DFT results

formula; system; method; remark; result
amorphous SiO2 with an OH coverage of 4.1 nm⁻²; etch step (*O)3SiF + HCl(g) → (*O)2SiClF + *OH (HCl breaking the Si-O back bond), initial first coordination shell of one Si: F at 1.59 Å and O at 1.60, 1.63, 1.63 Å, in-plane cell area 1.45 nm²; transition-state theory on r2SCAN+rVV10; "this method missed its lab check on barriers; one patch of a glass that a learned potential made; one site of one small amorphous model; the reference surface relaxed to a lower form; the surface is metastable, as it has a lower form"; "log10 of the gas-surface reaction rate per open site in s⁻¹ at 1 Torr and 25 °C, gas phase as the initial state -14.8; log10 of the gas-surface reaction rate per open site in s⁻¹ at 1 Torr and 250 °C, gas phase as the initial state -7.4; log10 of the gas-surface reaction rate per open site in s⁻¹ at 1 Torr and 600 °C, gas phase as the initial state -3.3; base-10 logarithm of the forward rate constant in s⁻¹ at 25 °C, with the adsorbed state as the initial state -12.0; base-10 logarithm of the forward rate constant in s⁻¹ at 250 °C, with the adsorbed state as the initial state -1.6; base-10 logarithm of the forward rate constant in s⁻¹ at 600 °C, with the adsorbed state as the initial state 3.9"
β-Si3N4(0001) with 6.0 F and 6.0 NH per nm²; etch step (*N)2(*NH)SiF + CHF3(g) → (*N)2SiF2···*NH(CHF2) (CHF3 adding across the Si-N back bond (to *NH)), 1.50 nm² cell; transition-state theory on r2SCAN+rVV10; this method missed its lab check on barriers; "log10 of the elementary-step rate per free surface site in s⁻¹ from the gas at p = 1 Torr and T = 25 °C -56.4; log10 of the elementary-step rate per free surface site in s⁻¹ from the gas at p = 1 Torr and T = 250 °C -32.1; log10 of the elementary-step rate per free surface site in s⁻¹ from the gas at p = 1 Torr and T = 600 °C -19.1; log10 of the forward rate constant (s⁻¹) at 25 °C, starting from the adsorbed reactant -50.7; log10 of the forward rate constant (s⁻¹) at 250 °C, starting from the adsorbed reactant -24.4; log10 of the forward rate constant (s⁻¹) at 600 °C, starting from the adsorbed reactant -10.4"
hydrogen-covered (0001) face of 4H-SiC with bilayer-high surface steps; "reaction Al(CH3)3(g) + H* → Al(CH3)2* + CH4(g) (exchange with a surface group; the two bonds swap partners) at a surface C atom at a step's edge, 2.62 nm² slab cell"; transition-state theory on RPBE//r2SCAN+rVV10; not checked against measurements; "common logarithm of the barrier-crossing frequency per free site, in s⁻¹, from the gas at 1 Torr and 1100 °C -7.2; common logarithm of the barrier-crossing frequency per free site, in s⁻¹, from the gas at 1 Torr and 1350 °C -5.9; common logarithm of the barrier-crossing frequency per free site, in s⁻¹, from the gas at 1 Torr and 1600 °C -4.9"
clean Si(001)-2×1; reaction SnH4(g) → SnH3* + H* (dissociative adsorption) at the two atoms of one dimer (bare Ge and bare Ge), 2.36 nm² cell; transition-state theory on RPBE//r2SCAN+rVV10; r2SCAN+rVV10 missed its lab check on barriers; "common logarithm of the barrier-crossing frequency per free site, in s⁻¹, from the gas at 1 Torr and 400 °C 0.8; common logarithm of the barrier-crossing frequency per free site, in s⁻¹, from the gas at 1 Torr and 600 °C 1.2; common logarithm of the barrier-crossing frequency per free site, in s⁻¹, from the gas at 1 Torr and 800 °C 1.5; common logarithm of the barrier-crossing frequency per free site, in s⁻¹, from the gas at 1 Torr and 1000 °C 1.7"